Q: What does r2SCAN on r2SCAN+rVV10 geometries give for a free-standing (010) film of 6 cation layers cut from polar orthorhombic (Pca21) ZrO2 (polar axis c, with 2 HF taken up on each face per 27 Å² cell) (remark: not checked against measurements)?
A: The surface formation energy (mean of both faces, relative to the crystal and free HF at 0 K) is -0.90 J/m², the formation energy relative to monoclinic P21/c bulk and gas-phase HF at 0 K is -200.8 meV per cation, the energy of the parent bulk crystal relative to the bulk monoclinic (P21/c) phase is 50.0 meV per cation and the energy of adsorption on the initially bare film, per HF (negative when energetically favoured) is -2.311 eV.

Task: estimate the PBEsol on r2SCAN geometries result for an extra Ag atom in amorphous W4N (relaxed from the largest voids, mean over sites) (remark: not checked against measurements; a learned potential made the glass; the glass settled further at some sites).
Answer: E_sol (ref. bulk Ag) 1.59 eV

Q: What does transition-state theory on HSE06-D3(BJ)//r2SCAN+rVV10 give for the reaction C3H9Si* + H2 → C3H10Si + H* at a full inhibitor layer of (dimethylamino)trimethylsilane (bound by SiMe3(NMe2) + H* → SiC3H9* + C2H7N; 2.7 per nm²) on a-Al2O3 slab with 7.2 surface OH per nm² (1.11 nm² cell, gas at 10 Pa) (remark: r2SCAN+rVV10 missed its lab check on layers' densities and losses; one patch of a glass that a learned potential made; the slab has a lower form; with estimated vibrations)?
A: The log10 of the site-normalized net reaction rate in s⁻¹ at 150 °C, with competing channels neglected is -24.8, the log10 of the site-normalized net reaction rate in s⁻¹ at 250 °C, with competing channels neglected is -19.6, the log10 of the site-normalized net reaction rate in s⁻¹ at 350 °C, with competing channels neglected is -16.0 and the log10 of the site-normalized net reaction rate in s⁻¹ at 450 °C, with competing channels neglected is -13.4.

Q: What does r2SCAN-D4//ωB97X-D3(BJ) give for gaseous IrBr4 (name: iridium tetrabromide) (remark: not checked against measurements; a ground state's spin is unsure)?
A: The vertical IP is 8.65 eV, the adiabatic ionisation energy is 8.45 eV, the electron affinity at the fixed neutral geometry is 3.05 eV and the EA_adiab is 4.09 eV.